Simulation summary

## LaNiBN [No. 129]
r2SCAN meta-GGA results
number of electrons in occupied 5d states per La atom: 1.8
centre of gravity of the occupied La 5d states with respect to the Fermi energy: -3.42 eV
number of electrons in occupied 4f states per La atom: 0.2
centre of gravity of the occupied La 4f states with respect to the Fermi energy: -2.90 eV
number of electrons in occupied 3d states per Ni atom: 8.8
centre of gravity of the occupied Ni 3d states with respect to the Fermi energy: -2.50 eV

## SnSO4 (tin(II) sulfate) [No. 2]
r²SCAN+rVV10 results
number of electrons in occupied 2p states per O atom: 4.9
band center ε_2p − E_VBM of occupied O states: -4.27 eV

## Sc2Ir2Ga [No. 71]
r2SCAN meta-GGA results
number of electrons in occupied 4p states per Ga atom: 2.4
centre of gravity of the occupied Ga 4p states with respect to the Fermi energy: -3.68 eV

## hexagonal TbPdAl
r2SCAN meta-GGA results
number of electrons in occupied 5d states per Tb atom: 2.1
centre of gravity of the occupied Tb 5d states with respect to the Fermi energy: -2.36 eV
number of electrons in occupied 4d states per Pd atom: 9.2
centre of gravity of the occupied Pd 4d states with respect to the Fermi energy: -3.72 eV
number of electrons in occupied 3p states per Al atom: 2.3
centre of gravity of the occupied Al 3p states with respect to the Fermi energy: -2.59 eV

## ScRh3B [Pm-3m]
r2SCAN meta-GGA results
number of electrons in occupied 3d states per Sc atom: 1.6
centre of gravity of the occupied Sc 3d states with respect to the Fermi energy: -2.41 eV
number of electrons in occupied 4d states per Rh atom: 8.3
centre of gravity of the occupied Rh 4d states with respect to the Fermi energy: -2.76 eV
number of electrons in occupied 2p states per B atom: 2.4
centre of gravity of the occupied B 2p states with respect to the Fermi energy: -4.63 eV

## MgTaF6 [No. 2]
r2SCAN meta-GGA results
number of electrons in occupied 5d states per Ta atom: 2.4
band center ε_5d − E_VBM of occupied Ta states: -6.14 eV
number of electrons in occupied 2p states per F atom: 5.6
band center ε_2p − E_VBM of occupied F states: -7.51 eV

## Sc5Au6Al [No. 71]
r2SCAN meta-GGA results
number of electrons in occupied 3d states per Sc atom: 1.9
centre of gravity of the occupied Sc 3d states with respect to the Fermi energy: -2.39 eV
number of electrons in occupied 5d states per Au atom: 9.6
centre of gravity of the occupied Au 5d states with respect to the Fermi energy: -5.24 eV
number of electrons in occupied 3p states per Al atom: 2.7
centre of gravity of the occupied Al 3p states with respect to the Fermi energy: -3.79 eV

## La2ScTe2S2 [I4/mmm]
r²SCAN+rVV10 results
number of electrons in occupied 5d states per La atom: 1.8
number of electrons in occupied 4f states per La atom: 0.2
centre of gravity of the occupied La 4f states with respect to the Fermi energy: -2.59 eV
number of electrons in occupied 3d states per Sc atom: 1.9
number of electrons in occupied 5s states per Te atom: 1.7
centre of gravity of the occupied Te 5s states with respect to the Fermi energy: -11.96 eV

## Sr2MgZn4Sn3 [No. 115]
r2SCAN meta-GGA results
number of electrons in occupied 3d states per Zn atom: 10
centre of gravity of the occupied Zn 3d states with respect to the Fermi energy: -7.68 eV
number of electrons in occupied 5s states per Sn atom: 1.7
centre of gravity of the occupied Sn 5s states with respect to the Fermi energy: -7.74 eV
number of electrons in occupied 5p states per Sn atom: 4.1
centre of gravity of the occupied Sn 5p states with respect to the Fermi energy: -2.66 eV

## Ni6InBi [P4/mmm]
r2SCAN meta-GGA results
number of electrons in occupied 6s states per Bi atom: 1.7
centre of gravity of the occupied Bi 6s states with respect to the Fermi energy: -12.13 eV
number of electrons in occupied 6p states per Bi atom: 3.4
centre of gravity of the occupied Bi 6p states with respect to the Fermi energy: -5.04 eV

## NaLi2Sb [No. 225]
r2SCAN meta-GGA results
number of electrons in occupied 5s states per Sb atom: 1.7
band center ε_5s − E_VBM of occupied Sb states: -8.61 eV
number of electrons in occupied 5p states per Sb atom: 4.9
band center ε_5p − E_VBM of occupied Sb states: -1.74 eV

## Y2C2Te [No. 15]
r2SCAN meta-GGA results
number of electrons in occupied 5p states per Te atom: 4.6
centre of gravity of the occupied Te 5p states with respect to the Fermi energy: -3.23 eV